{"formula": "PtSnO3", "sg": "R-3", "xc": "r²SCAN+rVV10", "energy of formation [eV per atom]": -0.93}
{"formula": "Cu7S3Cl4", "sg": "R3", "xc": "r²SCAN", "energy of formation [eV per atom]": -0.48}
{"formula": "NaCuO2", "sg": "Cmcm", "xc": "r²SCAN+U", "energy of formation [eV per atom]": -1.12}
{"formula": "Cs2KSbF6", "sg": "I4/m", "xc": "rev-vdW-DF2", "energy of formation [eV per atom]": -2.74}
{"formula": "DyAuAl", "sg": "Pnma", "xc": "r²SCAN", "energy of formation [eV per atom]": -0.89}
{"formula": "WRe2B", "sg": "Cmcm", "xc": "r²SCAN", "energy of formation [eV per atom]": -0.25}
{"formula": "marcasite iron ditelluride", "sg": "Pnnm", "xc": "r²SCAN", "energy of formation [eV per atom]": -0.07, "lab value": "formation enthalpy -17.2 kcal/mol (298 K)"}
{"formula": "ZrNb2WO4(AsO4)4", "sg": "Pm", "xc": "r²SCAN+rVV10", "energy of formation [eV per atom]": -2.12}
{"formula": "RbZn2N2O2F7", "sg": "C2/m", "xc": "HSE06+D3", "energy of formation [eV per atom]": -1.66}
{"formula": "Nd2BiO", "sg": "P4/nmm", "xc": "r²SCAN", "energy of formation [eV per atom]": -2.14}
{"formula": "SrCdSn2O6", "sg": "R-3", "xc": "HSE06", "energy of formation [eV per atom]": -1.84}
{"formula": "CuHg2AlTe4", "sg": "I-42m", "xc": "r²SCAN", "energy of formation [eV per atom]": -0.31}
{"formula": "TiV2B2N", "sg": "Pmmn", "xc": "r²SCAN", "energy of formation [eV per atom]": -1.23}
{"formula": "Al5SiO2N5", "sg": "P63mc", "xc": "r²SCAN", "energy of formation [eV per atom]": -1.88}
{"formula": "Mg5Zn(NO3)(OH)7F4", "sg": "P21", "xc": "r²SCAN", "energy of formation [eV per atom]": -2.01}
{"formula": "Cu2AgSi3P3S3", "sg": "P31m", "xc": "r²SCAN", "energy of formation [eV per atom]": -0.36}
{"formula": "Ca2LaY5Te8", "sg": "R-3m", "xc": "r²SCAN+rVV10", "energy of formation [eV per atom]": -1.67}
{"formula": "Lu2O2Te", "sg": "P-3m1", "xc": "r²SCAN", "energy of formation [eV per atom]": -3.08}
{"formula": "holmium nickel oxide perovskite", "sg": "P21/c", "xc": "r²SCAN+U", "energy of formation [eV per atom]": -2.55}
{"formula": "NdN", "sg": "P63mc", "xc": "r²SCAN", "energy of formation [eV per atom]": -1.53, "lab value": "NdN (NaCl type, Fm-3m): formation enthalpy -73 kcal/mol"}
{"formula": "Pd2Cu5Be5", "sg": "P4/nmm", "xc": "PBEsol", "energy of formation [eV per atom]": -0.25}
{"formula": "barium gallate", "sg": "P63", "xc": "r²SCAN", "energy of formation [eV per atom]": -2.45}
{"formula": "Sr2LaAl2NbO9", "sg": "P-3m1", "xc": "HSE06", "energy of formation [eV per atom]": -3.19}
{"formula": "Cs2HgSnSe2S2", "sg": "C2/c", "xc": "r²SCAN", "energy of formation [eV per atom]": -0.91}